Computed values

| Formula | Symmetry | System | Theory | Remark | Result |
|---|---|---|---|---|---|
| Au<sub>2</sub>MgSc (11-20) surface | P6<sub>3</sub>/mmc, hexagonal | 11.3 Å film | DFT-PBEsol | - | workfunction 4.01 eV |
| ClFRb (001) surface | I4/mmm, tetragonal | 9.2 Å film | vdW-DF-cx | - | E<sub>surf</sub> 0.33 J/m² |
| Br<sub>6</sub>SnZr (11-20) surface | R-3, rhombohedral | 6.8 Å film | DFT-r2SCAN | - | E<sub>surf</sub> 0.14 J/m² |
| Ti2SiAsTe2 | P-4m2 | sheet, 3 layers | rVV10 | - | N(E) within ~0.2 eV of E<sub>F</sub> 0.368 states/eV per atom |
| alpha-Ga<sub>4</sub>GeO<sub>8</sub> | - | molybdenum substituting for gallium (Mo<sub>Ga</sub>) (4-fold site), 12.5% Mo | DFT-r2SCAN | doubtful: the cells may differ in a second way, such as a distortion that only some of them made, so their differences needn't come from the stated change | total spin magnetic moment of the cell 2.958 Bohr magnetons; largest on-site spin moment 1.761 Bohr magnetons |
| Ga<sub>2</sub>ScZn<sub>2</sub> | I4/mmm, tetragonal | - | HISS | - | computed E<sub>g</sub> 0.00 eV |
| BaO<sub>8</sub>TiV<sub>2</sub> (110) surface | C2/m, monoclinic | 14.1 Å film | SCAN+rVV10 | - | valence band maximum below the vacuum level 5.21 eV |
| Ti3MoSi4 | Pmmm | - | DFT-PBEsol | - | N(E) within ~0.4 eV of E<sub>F</sub> 0.627 states/eV per atom |